Simulation summary

| compound | symmetry | method | remark | CBM effective mass [m0] |
|---|---|---|---|---|
| Cs2MgPbCl6 | Fm-3m, cubic | PBEsol+D3(BJ) | - | 0.44 |
| SrAl2TiO6 | R-3 | mTASK | - | 2.98 |
| Ba4Se2BrCl3 | Cm | r²SCAN | doubtful | 0.62 |
| ordered Mg0.25Cd0.5Zn0.25O | Amm2, orthorhombic | GGA-PBEsol | - | 0.10 |
| LaYTl2Te4 | P2/m, monoclinic | GGA-PBEsol | - | 0.57 |
| WMo2SSe5 | Cm, monoclinic | rVV10 | doubtful | 0.65 |
| BaAu2SiO3Se | P1, triclinic | GGA-PBEsol | - | 0.47 |
| Li4HCl2Br | P2/m, monoclinic | GGA-PBEsol | - | 0.45 |